Computed values

[GGA-PBEsol] tetragonal ordered Mo₀.₅W₀.₅Ir₂In (space group P4/mmm): DOS within ~0.2 eV of E_F = 0.478 states/eV per atom
[PET-OMAD-S (machine-learned potential)] tetragonal BaSb₇O₉ (space group P4/mmm): frequency of the lowest Γ-point optical mode (negative values denote imaginary frequencies) = -271.7 cm^-1
[r²SCAN+rVV10] monoclinic Ge₂H₁₂B₂N₂ (space group P2₁/c): electron effective mass m* = 0.71 m_0
[r²SCAN] rhombohedral Mo₂W₃Ta₂ (space group R-3m), -1% biaxial strain in the (0001) plane: atomic volume = 16.2 Å³/atom
[r²SCAN] NaZnSeH (space group R-3m): ΔH_f = -0.71 eV per atom
[r²SCAN+rVV10] monoclinic Re₂HfS₃Se₂Te (space group Cm), -0.8% biaxial strain in the (001) plane: electron effective mass m* = 1.22 m_0
[GGA-PBEsol] RhPtNiGa (space group F-43m), +2.25% biaxial strain in the (110) plane: atomic orbital magnetic moment (most magnetic element) = 0.045 Bohr magnetons, elastic strain energy = 13.21 meV/atom, average in-plane stress (tensile positive) = 6.881 GPa
[r²SCAN] α-GeTe (space group R3m), +1.5% shear strain between [1-100] and [11-20]: elastic strain energy = 0.727 meV/atom, shear stress = 0.557 GPa
[r²SCAN+rVV10] TiSnPtSe6 (space group P312), at 4 GPa: atomic volume = 21.9 Å³/atom
[HSE] rhombohedral Pb₄CdS₄Se (space group R3m): calculated smallest valence-to-conduction band gap at the same k-point = 1.029 eV
[GGA-PBEsol] monoclinic Sr₆TeS₄Se (space group C2/m), at 1 GPa (remark: doubtful): electron effective mass m* = 0.39 m_0
[HSEsol+SOC] KRhS2 (space group R3m): calculated smallest valence-to-conduction band gap at the same k-point = 2.359 eV, reciprocal of the direction-averaged inverse hole effective mass = 1.309 m_0